Relaxed structures from a DFT study of the aqueous cleavage of the B-O bond of BF2-OSi(OH)3 (a cluster model of borosilicate glass) by H2F3⁻; 3 further explicit waters

They can include metastable forms and fragments. Learned potentials proposed many of the starting structures.

The reactants' complex (1 B, 5 F, 11 H, 7 O and 1 Si atoms, charge -1, singlet), relaxed in B3LYP-D4 in a continuum of water:
25
pbc="F F F"
O 1.249 -0.223 1.073
Si 0.511 -1.297 0.073
O -0.181 -2.52 0.881
O 1.576 -1.913 -0.967
O -0.611 -0.435 -0.792
B -1.866 0.022 -0.725
F -2.774 -0.469 0.132
F -2.328 0.866 -1.658
F 1.33 2.061 -2.556
F -1.436 1.881 0.795
F -0.626 0.815 2.656
O 2.249 -0.464 -3.089
O -1.519 -1.689 3.056
O 1.068 2.313 -0.179
H 0.683 0.152 1.793
H -0.709 -2.293 1.697
H 1.832 -1.381 -1.775
H 1.391 1.485 0.241
H -1.082 1.394 1.71
H 1.911 0.447 -2.946
H 1.797 -0.777 -3.888
H -2.48 -1.741 2.939
H -1.304 -0.729 3.002
H 1.201 2.169 -1.538
H 0.116 2.327 0.069

The products' complex (1 B, 5 F, 11 H, 7 O and 1 Si atoms, charge -1, singlet), relaxed in B3LYP-D4 in a continuum of water:
25
pbc="F F F"
O -1.063 -2.908 0.165
Si -0.495 -1.57 -0.567
O -0.42 -1.944 -2.147
O -1.458 -0.246 -0.324
O 0.936 -1.179 0.114
B 1.643 2.37 -0.898
F 1.187 2.841 0.353
F 0.543 2.238 -1.776
F -1.079 -2.58 2.843
F 2.244 1.097 -0.722
F 2.577 3.261 -1.429
O -0.776 1.373 1.79
O 0.362 0.143 -3.666
O 0.053 -0.548 3.414
H -1.108 -2.877 1.147
H -0.154 -1.208 -2.762
H -2.348 -0.233 -0.708
H -0.16 -0.277 4.321
H 1.374 -0.344 -0.142
H -1.108 0.845 1.028
H -0.056 1.908 1.407
H -0.312 0.423 -4.305
H 0.454 0.898 -3.053
H -0.6 -1.692 3.098
H -0.238 0.21 2.819

An intermediate (1 B, 5 F, 11 H, 7 O and 1 Si atoms, charge -1, singlet), relaxed in B3LYP-D4 in a continuum of water:
25
pbc="F F F"
O 1.06 1.922 0.765
Si 1.586 0.888 -0.379
O 2.687 1.733 -1.247
O 2.344 -0.415 0.264
O 0.324 0.435 -1.31
B 0.251 -0.541 -2.374
F 1.486 -0.649 -3.06
F -0.765 -0.185 -3.284
F -0.065 -1.84 -1.846
F -0.115 0.652 2.815
F 0.977 -1.359 2.473
O -2.079 1.502 -0.621
O -2.153 0.007 1.436
O -1.057 -2.18 0.705
H 0.616 1.546 1.561
H 2.846 1.458 -2.162
H 1.917 -0.874 1.016
H -1.415 0.352 2.036
H 0.485 -0.445 2.685
H -2.751 1.276 -1.283
H -1.22 1.172 -0.988
H -1.789 -0.902 1.098
H -2.188 0.632 0.61
H -0.704 -2.062 -0.202
H -0.275 -2.123 1.29

An intermediate (1 B, 5 F, 11 H, 7 O and 1 Si atoms, charge -1, singlet), relaxed in B3LYP-D4 in a continuum of water:
25
pbc="F F F"
O 1.394 1.46 0.268
Si 1.09 0.32 1.427
O -0.151 0.751 2.376
O 2.349 0.153 2.46
O 0.771 -1.042 0.602
B 1.635 -1.888 -0.198
F 1.228 -1.837 -1.571
F 1.551 -3.227 0.23
F 2.983 -1.454 -0.123
F -1.511 1.269 -2.738
F -2.163 2.039 1.256
O 0.789 0.802 -2.296
O -1.862 -1.748 0.161
O -2.854 0.627 -0.506
H 1.625 2.363 0.534
H -0.913 1.241 1.979
H 3.155 -0.257 2.111
H 1.02 1.156 -1.4
H -2.391 0.877 -1.341
H 0.919 -0.166 -2.206
H -0.503 1.058 -2.544
H -2.237 -2.078 0.991
H -0.921 -1.536 0.368
H -2.485 1.405 0.43
H -2.518 -0.288 -0.27

An intermediate (1 B, 5 F, 11 H, 7 O and 1 Si atoms, charge -1, singlet), relaxed in B3LYP-D4 in a continuum of water:
25
pbc="F F F"
O -0.405 1.365 3.105
Si -0.582 1.014 1.514
O 0.749 1.52 0.672
O -1.845 1.861 0.923
O -0.753 -0.58 1.44
B -1.266 -1.626 0.596
F -0.344 -2.734 0.632
F -2.515 -2.086 1.075
F 0.744 -0.722 -2.371
F -2.864 0.629 -1.245
F 2.879 -0.061 1.002
O 2.083 -1.878 -0.334
O -1.467 -1.237 -0.815
O 0.732 1.601 -1.975
H -0.159 2.269 3.352
H 1.584 1.022 0.838
H -2.277 1.539 0.1
H 1.704 -1.477 -1.151
H 2.539 -0.867 0.429
H 1.306 -2.281 0.11
H 0.764 0.369 -2.22
H -0.64 -1.116 -1.328
H -2.256 -0.228 -1.075
H 0.746 1.674 -0.976
H 1.543 2.029 -2.297

An intermediate (1 B, 5 F, 11 H, 7 O and 1 Si atoms, charge -1, singlet), relaxed in B3LYP-D4 in a continuum of water:
25
pbc="F F F"
O 1.935 -1.41 0.31
Si 0.372 -1.813 0.397
O 0.153 -3.407 0.186
O -0.375 -1.434 1.775
O -0.358 -0.972 -0.892
B -1.848 -0.824 -1.2
F -2.511 -1.868 -0.534
F -2.005 -0.978 -2.587
F 1.026 0.502 -2.212
F 1.358 2.386 -0.942
F 0.029 1.004 2.508
O 2.451 1.007 1.292
O -0.803 2.145 0.577
O -2.241 0.48 -0.74
H 2.21 -0.509 0.655
H 0.471 -3.833 -0.624
H 0.257 -0.339 -1.482
H 1.22 1.511 -1.565
H -1.391 1.491 0.057
H 2.251 1.599 0.543
H 1.652 1.074 1.865
H -0.008 2.321 0.008
H -0.448 1.643 1.471
H -3.142 0.729 -0.992
H -0.255 -0.505 2.127

An intermediate (1 B, 5 F, 11 H, 7 O and 1 Si atoms, charge -1, singlet), relaxed in B3LYP-D4 in a continuum of water:
25
pbc="F F F"
O 1.79 0.469 -2.977
Si 1.375 0.396 -1.407
O 2.568 -0.313 -0.57
O 1.007 1.906 -0.968
O 0.025 -0.591 -1.184
B -1.469 -0.323 -1.521
F -1.487 0.725 -2.448
F -1.934 -1.517 -2.101
F 2.308 -0.236 2.064
F -1.349 -1.936 1.755
F 0.207 -2.564 0.148
O 0.058 0.228 2.662
O -2.195 0.049 -0.346
O -0.897 2.033 0.905
H 2.234 -0.287 -3.389
H 2.514 -0.321 0.417
H 0.326 2.058 -0.259
H 0.15 -1.5 -0.604
H -0.652 -2.268 1.058
H -0.492 -0.552 2.426
H 1.295 -0.027 2.328
H -1.529 1.408 0.456
H -2.174 -0.64 0.34
H -0.286 0.967 2.092
H -1.395 2.836 1.122
